Calculated properties

We ran PBEsol on randomly placed Al atoms on W sites in W2N (space group I41/amd) (12.0 per 100 lattice sites, or 18% of the W sites) and found that its closest Al···Al contact is 2.76 angstrom, its shortest Al–N distance is 1.94 angstrom, its shortest Al–W distance is 2.59 angstrom, its closest N···N contact is 2.67 angstrom, its shortest N–W distance is 2.04 angstrom and its closest W···W contact is 2.56 angstrom.

We ran LAK on r²SCAN geometries on an O atom (bonded to 1 In and 3 Zn; to 3 Zn without the defect; 2.62 Å from the defect) at interstitial H (charge -1; as H on metal; nearest metals Zn at 1.7 Å, In at 2.0 Å, In at 2.6 Å, Zn at 3.0 Å and Ga at 3.1 Å) in amorphous 5:1:6 indium-gallium-zinc oxide (remark: such values missed their lab check; a learned potential made the glass; usually not the lowest form at this charge) and found that its ¹⁷O NMR quadrupolar coupling parameter C_Q is 1.55 MHz.

We ran HSE06 on a S substitutional on N (S_N) in β-silicon nitride (space group No. 176) (on N bonded to 3 Si at 1.73 Å on average, magnetization 0 μB per cell at charge +1 and 1 μB per cell at charge 0) (remark: one charge is never the lowest (negative U); such values missed their lab check) and found that its relaxation energy in charge state +1, from the equilibrium geometry of charge state 0 is 2.71 eV.

We ran r²SCAN+rVV10 on Br-covered RuAl(110) at a coverage of 16.0 Br atoms/nm², starting from the clean surface (surface unit cell of 1.00 nm²) (remark: a rebuilt layer, which a real surface needn't reach; r2SCAN+rVV10's magnetism here may be an artefact) and found that its number of broken back bonds per cell is 12.

We ran scalar-relativistic MP2 on an isolated pair of neutral K and Tc atoms (lowest electronic state found, spin-unrestricted) (remark: unlike r2SCAN's) and found that its net unpaired electron count at an internuclear distance of 1.5 Å is 2, its net unpaired electron count at an internuclear distance of 1.6 Å is 2 and its net unpaired electron count at an internuclear distance of 2 Å is 2.

When the substitutional-interstitial Mn-N pair (Mn on the Cu site) in copper (space group No. 225) (supercell, N_sites = 108) is calculated with RPBE on rescaled r²SCAN geometries (remark: not checked against measurements; only an order of magnitude, with no vibrational entropy), the common logarithm of the equilibrium pair formation constant at 100 °C (pairs over the product of unbound solutes, each normalised per host atom, at infinite dilution) is 9.7 and the common logarithm of the equilibrium pair formation constant at 400 °C (pairs over the product of unbound solutes, each normalised per host atom, at infinite dilution) is 5.7.

When an In atom (neighbours O at 2.06, 2.08, 2.14, 2.22 and 2.25 Å; nearest metal Zn at 2.97 Å; 4.18 Å from the defect) at an O vacancy (charge +1; the missing O was bonded to 1 In and 2 Zn; nearest metals Zn at 1.9 Å, Zn at 1.9 Å, In at 2.1 Å, Zn at 3.3 Å and Zn at 3.4 Å) in amorphous In-Zn oxide (In:Zn = 1:2) is calculated with r2SCAN (remark: a learned potential made the glass; this form is never the stable one in HSE06), the N_s↑ − N_s↓ in the atom's PAW sphere is 0.001 electrons, the l = 1 projected spin population in the atom's PAW augmentation sphere is 0.000 electrons and the d contribution to the atomic spin moment inside the PAW sphere is 0.000 electrons.

We ran ωB97M-V//ωB97X-D3(BJ) on the gas-phase ion-pair formation e⁻ + ScCl3(NCMe) → ScCl2(NCMe)⁺ + Cl⁻ + e⁻ (NCMe: acetonitrile) (remark: not checked against measurements) and found that its thermochemical reaction threshold ΔE(0 K) is 7.45 eV.

We ran r²SCAN+rVV10 on one adsorbed Ti atom on an Ta(110) substrate (remark: this method missed its lab check on metal adatoms; functionals disagree on its spin) and found that its adsorption energy relative to the free atom (negative = bound) is -4.652 eV.

When magnesium oxide (space group No. 225) ((111)[1-10] shear loading, all other σ_ij = 0) is calculated with r2SCAN (remark: this method missed its lab check; in r2SCAN an instability sets in before the peak), the theoretical shear strength at the first true-stress peak is 19.2 GPa and the ideal-strength-to-shear-modulus ratio is 0.155.

When polar orthorhombic (Pca21) ZrO2 with N on 1.56% of the anion sites and F on 1.56% of the anion sites (relaxed lattice, Zr32O62NF simulation cell) is calculated with PBEsol (remark: not checked against measurements), the lattice parameter a is 5.257 angstrom, the b lattice parameter is 5.055 angstrom and the c is 5.079 angstrom.

We ran PBEsol (partly with r²SCAN force constants) + T-matrix and Boltzmann transport on Y on Si's site in diamond cubic Si (space group Fd-3m) (charge -1, Y relaxed off the site, no free-carrier scattering) (remark: the same calculation in r2SCAN missed its lab check on dopants that give free carriers; from a small supercell, whose images affect the defect strongly; rough, as it relaxed to another structure than r2SCAN's; that move may be an artifact of one k-point; rough, as its distortion may be an artifact of one k-point) and found that its threshold defect concentration (10% decrease in lattice thermal conductivity κ_lat, 300 K) is 9.1e+17 cm⁻³ and its threshold defect concentration (50% decrease in lattice thermal conductivity κ_lat, 300 K) is 2.4e+19 cm⁻³.

We ran r²SCAN on r²SCAN+rVV10 geometries on one Ar atom in a-SiO2 with a low mass density (lowest-energy site in one cell, centered 3.37 Å from the nearest atom of the pristine glass, shortest contact Ar–O 3.38 Å) (remark: not checked against measurements; the glass is a bond-switching model) and found that its dissolution energy (referenced to the free gas, negative if favorable) is -0.07 eV.

We ran PBEsol on cleavage along a (0001) plane decorated with H interstitials in cobalt (space group No. 194) (H coverage 6.37 atoms nm⁻² or 1 per 3 primitive 1×1 cells, no net cell charge, cleavage through a 1.98 Å interlayer gap, H on the relaxed free surface after separation) and found that its workfunction (of the face with H) is 5.08 eV.

We ran harmonic transition-state theory on RPBE//rev-vdW-DF2 on the reaction TiBr4* + SiCl3* → TiBr3* + SiBrCl3* on Si-terminated TiSi(210) (axes b < c < a) (remark: close to its periodic image, so may depend on the cell's size; a lower path, on which other bonds change too, may exist; the barrier may be too low, as DFT didn't follow the whole path) and found that its log10 of the site-normalized forward rate constant in s⁻¹ at unit coverages, 200 °C is -10.1, its log10 of the site-normalized forward rate constant in s⁻¹ at unit coverages, 300 °C is -6.3, its log10 of the site-normalized forward rate constant in s⁻¹ at unit coverages, 400 °C is -3.6 and its lg(k_rev/s⁻¹) at 300 °C, site-normalised, unit coverages is -0.4.

We ran r²SCAN+rVV10 on initially bare Al(111), after adsorbing 3.6 S per nm² (0.83 nm² cell) (remark: this method missed its lab check on level shifts) and found that its vacuum level relative to the Fermi level is 4.57 eV and its ΔWF vs. unmodified surface is 0.38 eV.